Computed values

DFT (r2SCAN) gives FeIr3 (Pm-3m) a net spin moment of 0.00 μB/atom.
MN12-SX gives HfTaCoSi2 (I-4m2) a net spin moment of 0.47 μB/atom.
DFT-PBEsol predicts that MnCr4Ir4 (Imm2) (remark: not the ground state) has a net spin moment of 0.12 μB/atom.
DFT-PBEsol predicts that IrRh2Fe3Cu2 (Fmmm) has a net spin moment of 1.27 μB/atom.
DFT-PBEsol predicts that ordered Mn3Si1.5Ge0.5 (R3m) (at 12 GPa) has a net spin moment of 0.56 μB/atom.
When unstrained TiFe2Al (phase not stated) is measured, the saturation moment per atom is 0.0275 μB (4.2 K). DFT-PBEsol predicts that TiFe2Al (P4/mmm) (-1.5% biaxial strain in the (100) plane) has a net spin moment of 0.13 μB/atom.
DFT (r2SCAN) gives U3RuRh2Sn3 (P-6) (+1.5% biaxial strain in the (0001) plane) (remark: doubtful) a net spin moment of 0.70 μB/atom.
DFT-PBEsol gives CoCu (R-3m) a net spin moment of 0.77 μB/atom.
HISS gives HfMnAu6 (C2/m) (+1.2% uniaxial strain along [010]) a net spin moment of 0.59 μB/atom.
LDA+U+SOC gives HoBi2O4Cl (P4/mmm) a net spin moment of 0.48 μB/atom.
r2SCAN+D3(BJ) gives ordered Hf0.5Zr0.5TiVRu (P-4m2) a net spin moment of 0.00 μB/atom.
r2SCAN+D3(BJ) predicts that HfPtVS6 (P312) (on the lattice of HfZrVS6) has a net spin moment of 0.11 μB/atom.
DFT-PBEsol gives Sc2CrNi9 (P4/mmm) (+0.5% uniaxial strain along [001]) a net spin moment of 0.07 μB/atom.
hybrid DFT (HSE06) predicts that Pb2MnNSb (P4/mmm) (remark: not the ground state) has a net spin moment of 0.94 μB/atom.
DFT (LDA) gives HfVSe2Te2 (P3m1) (at 1.5 GPa) a net spin moment of 0.19 μB/atom.
optB86b-vdW predicts that B20 CrGe (P213) has a net spin moment of 0.36 μB/atom.
hybrid DFT (HSE06) predicts that Na3CrH6 (C2/m) (-1.5% biaxial strain in the (001) plane) has a net spin moment of 0.30 μB/atom.
OFR2 gives Mn3IrRhSe8 (Cm) (at 4 GPa) (remark: not the ground state) a net spin moment of 0.71 μB/atom.
hybrid DFT (HSE06) predicts that CuGeF4 (C2/c) (at 6 GPa) has a net spin moment of 0.17 μB/atom.
hybrid DFT (HSE06) gives Ti3Si (Fm-3m) a net spin moment of 0.48 μB/atom.
DFT (r2SCAN) gives RuAgF6 (R-3) a net spin moment of 0.38 μB/atom.
optB86b-vdW predicts that Co4CuSn5 (P4/mmm) has a net spin moment of 0.22 μB/atom.
DFT-PBEsol predicts that Fe3Ir5CoNi (Pm) has a net spin moment of 0.68 μB/atom.
optB86b-vdW gives Mn4CoPtNi4 (P4/m) (+3% biaxial strain in the (001) plane) (remark: not the ground state) a net spin moment of 1.68 μB/atom.
In experiments on unstrained Fe0.7Ni0.3 (alloy), the saturation moment per atom is 2.272 μB (2 K, mean moment, mainly bcc with minor fcc before annealing). BEEF-vdW predicts that Fe7Ni3 (C2/m) (+2% uniaxial strain along [001]) has a net spin moment of 1.91 μB/atom.
DFT-PBEsol gives rock-salt cobalt(II) oxide (+1.6% biaxial strain in the (110) plane) (remark: not the ground state) a net spin moment of 1.33 μB/atom.
DFT-PBEsol gives HfNbCrN3 (C2) a net spin moment of 0.32 μB/atom.
HSEsol gives manganese(II) sulfate (MnSO4) (Cmcm) a net spin moment of 0.83 μB/atom.
LAK gives a 2D sheet of chromium(III) oxychloride (CrOCl) (-0.5% uniaxial strain in its plane, at right angles to a shortest lattice vector) a net spin moment of 1.00 μB/atom.
hybrid DFT (HSE06) predicts that B2 iron monoaluminide (-2% uniaxial strain along [110]) (remark: doubtful: the cells may be in different spin or electronic states, so their differences needn't come from the stated change) has a net spin moment of 0.47 μB/atom.
r2SCAN+SOC gives PuIr3B2 (P6/mmm) (+0.8% biaxial strain in the (0001) plane) a net spin moment of 0.85 μB/atom.
DFT (r2SCAN) predicts that ScFe2CoC (P4/mmm) (remark: doubtful: two programs disagree under PBEsol) has a net spin moment of 1.06 μB/atom.